Simulation summary

| crystal | symmetry | case | theory | result |
|---|---|---|---|---|
| VBaNaF6 | P312 | (0001) plane strained biaxially by +1% | GGA-PBEsol | V/N 16.5 A^3/atom |
| CoLiNa2H6 | P-3m1 | - | MACE-MPA-0 (machine-learned potential) | formation energy -0.33 eV per atom |